When the thallium uranium neptunium sulfide Tl3U2NpS6 (space group C2/m) is calculated with r²SCAN+rVV10, the calculated band gap with SOC is 0.11 eV.
When iron-zirconium-silicon glass (67 at.% Fe, 19 at.% Zr and 14 at.% Si) is calculated with DFT-r2SCAN (remark: a learned potential made the glass; the density missed its lab check), the Young's modulus E is 116.416 GPa, the mean coordination by solid-angle shells is 12.310 and the mean bond length by solid-angle shells is 2.694 Å.
When V3S2 (space group I4/mmm) is calculated with r²SCAN with spin–orbit coupling, the MAE/V is 0.050 MJ/m³ and the magnetocrystalline anisotropy energy is 0.0077 meV per magnetic atom.
We ran DFT-HSE06 on a substitutional Cu dopant (CuGe) in Ge-I (remark: further charges may be stable) and found that its ZPL position for hole capture by a center of charge -2 is 0.50 eV, its Franck–Condon relaxation energy on hole trapping by the -2 charge state is 0.09 eV, its average phonon energy ⟨ħω⟩ for hole trapping at a defect of charge -2 is 27 meV, its luminescence peak if a centre of charge -2 captures a hole radiatively is 0.41 eV and its FWHM at room temperature of the luminescence from hole capture by a centre of charge -2 is 0.17 eV.
We ran r²SCAN+rVV10 on orthorhombic PtSi (011) on top of monoclinic B4C (010) and found that its interfacial dipole is -0.10 eV.
When a B self-interstitial (B(i)) in gamma-BiB3O6 (space group P21/c) is calculated with r²SCAN with HSE06 band edges (remark: further charges may be stable), the trap depth Ec − Et (+3/+1) is 1.65 eV.
When a Nb dopant on a Hf site (NbHf) in hafnium tin oxide Hf3SnO8 (space group P2) (at (0, 0, 0), Wyckoff 1a) is calculated with r²SCAN with HSE06 band edges (remark: further charges may be stable), the trap level Et − Ev (+1/0) is 4.33 eV and the trap depth Ec − Et (+1/0) is 1.17 eV.
We ran DFT-r2SCAN on YbMgNi4 (space group F-43m) and found that its magnetic moment per atom is 0.25 μB per atom.
We ran r²SCAN shifted to the HSE06 gap on the silver copper neptunium oxide AgCuNp2O8 (space group P-1) and found that its refractive index at 589 nm is 2.09.
When the scandium iron boride ScFe2B6 (space group Immm) is calculated with r²SCAN with spin–orbit coupling, the MAE/V is 0.065 MJ/m³ and the magnetocrystalline anisotropy energy is 0.016 meV per magnetic atom.
We ran r²SCAN with HSE06 band edges on a Sb dopant on a Sn site (SbSn) in LN-type ZnSnO3 (in the growth environment that most promotes this defect) and found that its defect formation energy at mid-gap is -1.29 eV.
We ran DFT-r2SCAN on intermetallic Sc3Cu2Au (space group P4/mmm) and found that its electric field gradient Vzz at Au is -10.4 ×10²¹ V/m², its EFG asymmetry parameter η at the Au site is 0.00, its size of the Au NMR quadrupolar coupling CQ is 138 MHz and its highest-frequency Au NQR line is 69.1 MHz.
We ran r²SCAN with spin–orbit coupling on intermetallic LaScNi17 (space group R3m) and found that its MAE/V is 0.51 MJ/m³, its magnetocrystalline anisotropy energy is 0.044 meV per magnetic atom, its anisotropy field is 2.8 T, its hardness parameter κ is 1.77 and its theoretical maximum energy product is 40 kJ/m³.
When intermetallic V5Ru6Zn (space group Cmmm) is calculated with DFT-r2SCAN, the magnon bandwidth is 360 meV, the quadratic spin-wave dispersion coefficient is 833 meV Å² and the exchange stiffness is 4.6 pJ/m.
When intermetallic NiAu2Zn4 (space group I4/mmm) is calculated with DFT-r2SCAN, the size of the Au NMR quadrupolar coupling CQ is 74.7 MHz and the highest-frequency Au NQR line is 37.4 MHz.
We ran DFT-r2SCAN on the ytterbium chromium silicide YbCr2Si2 (space group I4/mmm) and found that its magnetic moment per atom is 0.06 μB per atom.